First-principles data

- amorphous InGaZnO4 of low density (4.75 g/cm³), In atom (with a share of the trapped electrons; neighbours O at 2.12, 2.17 and 2.22 Å; H at 2.22 Å; nearest metal In at 2.92 Å; 1.65 Å from the defect) at an O vacancy holding one H (charge -1; as H on metal; the missing O was bonded to 3 In; nearest metals In at 1.7 Å, In at 1.7 Å, In at 2.2 Å, Zn at 3.1 Å and Zn at 3.3 Å): LAK on r2SCAN geometries (remark: such values missed their lab check, which had only other elements; a learned potential made the glass; it may ionize in a larger cell; metals trap two of the electrons, and in HSE06 such forms are almost never as stable as charge +1; the sign means little, as η is near 1) ¹¹⁵In quadrupolar coupling constant C_Q -317 MHz, quadrupolar asymmetry parameter η_Q 0.90
- reaction Ni(CH2CHCH2)(Cp)* → Ni(cyclo[CCHCHCHCH])(CH2CHCH2)* + H* on Ni/Si-terminated NiSi(111) precovered with 2.6 Si per nm², supercell area of 1.16 nm²: harmonic transition-state theory on RPBE//rev-vdW-DF2 (remark: may be too fast, as any rise to the separated fragments isn't counted) log10(k_f/s⁻¹) at 200 °C -1.8, log10(k_f/s⁻¹) at 300 °C 0.8, log10(k_f/s⁻¹) at 400 °C 2.6, log10 of the reactive sticking coefficient at 300 °C -13.5
- ZnSe:Al (F-43m, N_Al = 6.9×10²⁰ cm⁻³, 3.12% of Zn sites), periodic neutral impurities, r2SCAN lattice of the undoped host, spin-orbit coupling neglected: LAK on r2SCAN geometries (remark: the same calculation in HSE06 missed its lab check; the sampled k-points may miss some valleys) increase in the optical gap ΔE_g,opt (undoped host, equal electron density in jellium) 1.192 eV, optical effective mass of the undoped host with the same number of electrons added in a jellium background 0.400 m₀, bare free-carrier plasmon energy of the impurity-free host with the same number of added electrons in jellium 1.54 eV
- amorphous indium-gallium oxide (1:5 In:Ga), O atom (bonded to 2 In and 2 Ga; 3.89 Å from the defect) at interstitial H (charge +1; as a hydroxyl; nearest metals Ga at 2.3 Å, Ga at 2.5 Å, In at 2.8 Å, Ga at 2.8 Å and In at 3.3 Å): HSE06 on r2SCAN geometries (remark: such values missed their lab check; a learned potential made the glass; includes a lasting rearrangement of the glass; the sign means little, as η is near 1) ¹⁷O quadrupolar coupling constant C_Q -2.76 MHz
- a free-standing (0001) film of 7 cation layers cut from wurtzite (P63mc) AlN, 2×2 cell, with 3 × (OH⁻ added on the positive face and H⁺ added on the negative face), doped with 1 La for Al per 33 Å² cell, dopants in the outermost cation layer at the polarization's negative face: r2SCAN+rVV10 (remark: not checked against measurements; includes a lasting rearrangement of the host; sensitive to the arrangement of H; the k-mesh can miss a band edge) ionization energy at the positive polar face 5.37 eV, ionization energy of the negative polar surface 1.51 eV, electron affinity χ of the positively poled surface 4.88 eV, electron affinity E_vac − E_C on the side with negative bound polarization charge 1.02 eV, computed band gap (counting any surface states) 0.49 eV
- pristine anatase TiO₂(101), Ga atom (bonded to 3 C, and to O of the surface) of intact adsorbed GaEt3, coverage = 0.86/nm2: PBEsol ΔSCF on r2SCAN+rVV10 geometries (remark: its lab check passed, but had no case like this; its calibration, in a metal, may not carry over) Ga 2p3/2 binding energy (referenced to the vacuum level of the adsorbate-free surface, calibrated to one measured line) 1121.14 eV
- MoC (P6̄m2, no. 187), K diffusion via vacancies, on the Mo sublattice, in a pair with one Mo vacancy: r2SCAN meta-GGA (remark: not checked against measurements; activation energies built on it missed their lab check) migration barrier in all three dimensions 4.53 eV, E_saddle,max (solute hops) − E_min (solute–vacancy pair) 4.53 eV
- Ru at the Σ7 (321)[-111] symmetric tilt grain boundary in fcc Ir, one solute atom per 0.83 nm²: r2SCAN meta-GGA (remark: this method missed its lab check) energy change on moving the solute from a substitutional site in bulk Ir to the most stable segregation site -0.03 eV
- amorphous indium-zinc oxide (1:5 In:Zn), O atom (bonded to 4 Zn; 2.72 Å from the defect) at an O vacancy holding two H (charge 0; as two H on metals; the missing O was bonded to 4 Zn; nearest metals Zn at 1.7 Å, Zn at 2.0 Å, Zn at 2.1 Å, Zn at 2.6 Å and In at 3.1 Å): r2SCAN meta-GGA (remark: such values missed their lab check; a learned potential made the glass) ¹⁷O quadrupolar coupling constant C_Q -2.13 MHz, quadrupolar asymmetry parameter η_Q 0.70
- SiO2 on Si0.75Ge0.25(001) strained to Si, Si dangling bond (backed by two Si and one Ge, a centre of the Pb family) with added NH2 near the interface, 0.9 Å into the Si0.75Ge0.25 from interface 1: HSE06 hybrid DFT (remark: one site in one model; the site was built around H, so may be tight; a lower structure may be missing; not checked against measurements) binding energy (positive if bound) relative to a free NH₂ radical, charge 0 before and after 3.70 eV, NH₂ dissociation energy to the free NH₂ radical, Fermi level at the valence-band edge of Si₀.₇₅Ge₀.₂₅ 3.70 eV, energy released on binding a free NH₂ radical, Fermi level at the middle of the Si₀.₇₅Ge₀.₂₅ band gap 3.70 eV, NH₂ binding energy (positive = bound), free-radical reference, Fermi level at the bottom of the Si₀.₇₅Ge₀.₂₅ conduction band 3.35 eV
- interstitial oxygen near the interface between amorphous Al₂O₃ and the underlying amorphous In₃GaZn₂O₈, 6.2 Å into the amorphous In3GaZn2O8 from interface 2, bonded to 1 In + 2 O at charge +2, bonded to 2 In + 1 Zn at charge -2, Fermi level at the VBM of amorphous In3GaZn2O8, against O2 molecules: HSE06 hybrid DFT (remark: one site in one model; the defect moves or rebonds away from this site; not converged with the cell's size; its depth differs with its charge; not checked against measurements) ΔE_f, charge state -2 4.00 eV
- P63mc phase of GaN incorporating 1.2×10²¹ Bi atoms per cm³ in place of 2.78% of its N atoms, periodic neutral impurities, r2SCAN lattice of the undoped host, spin-orbit coupling neglected: TASK on r2SCAN geometries (remark: not checked against measurements) computed ε̄ − E_V of the second-lowest in-gap impurity band 1.43 eV, computed lower edge of the second-lowest in-gap impurity band relative to the valence band maximum 1.29 eV, computed maximum energy of the second-lowest defect band in the gap above the VBM 1.64 eV, fractional occupancy of the second-lowest impurity band within the band gap 100 %, Bi-projected weight of the second-lowest impurity band within the bandgap 34 %, share on Bi's neighbours of the second-lowest impurity band in the gap 18 %
- interstitial oxygen near the interface between amorphous Al₂O₃ and the underlying amorphous InGa₃Zn₂O₈, depth of 6.9 Å in amorphous InGa₃Zn₂O₈ from interface 2, 2 O neighbor(s) in charge state +2, 1 Ga and 2 In neighbor(s) in charge state -2: HSE06 hybrid DFT (remark: one site in one model; this method missed its lab check) isotropic 17O hyperfine parameter at the most spin-polarized atom in charge state +1 -50.6 MHz
- Ge(100)-(2×1) fully covered by OH–Ge–Ge–H dimers, all oriented the same way within the row, etch step (*Ge)2(*GeH)Ge(OH) + H2O(g) → (*Ge)(*GeH)Ge(OH)2 + *GeH (H2O breaking the Ge-Ge back bond), the Ge whose 2.45 Å bond is severed, initially bonded to O (1.80 Å) and Ge (2.44, 2.45, 2.52 Å), simulation cell of 1.28 nm²: r2SCAN+rVV10 product Ge-O bond length (new bond) 1.78 Å, product Ge-H bond length (new bond) 1.54 Å
- amorphous 1:1:4 indium-gallium-zinc oxide, O atom (bonded to 2 Ga and 1 Zn; 3.00 Å from the defect) at interstitial H (charge -1; as a hydroxyl; nearest metals Zn at 2.3 Å, Zn at 2.5 Å, Zn at 2.5 Å, Zn at 2.6 Å and Zn at 2.9 Å): LAK on r2SCAN geometries (remark: such values missed their lab check; a learned potential made the glass; metals trap two of the electrons, and in HSE06 such forms are almost never as stable as charge +1; includes a lasting rearrangement of the glass) ¹⁷O quadrupolar coupling constant C_Q 4.62 MHz
- alpha-BeO, migration of the Ti_Be–V_Be pair, path: the lowest for long-range travel within one plane, charge 0: r2SCAN meta-GGA (remark: a rival form or path lies close; not checked against measurements) minimum eigenvalue of ΔP_ij = P_ij(saddle) − ⟨P_ij(ground state)⟩, averaged over orientations, P being the elastic dipole tensor (positive for expansion) -5.6 eV, intermediate principal value of the saddle-point elastic dipole tensor relative to the orientation-averaged ground state (positive = expansive) 4.1 eV, largest principal value of the saddle-point elastic dipole tensor relative to the orientationally averaged ground-state dipole tensor (positive for lattice expansion) 17.8 eV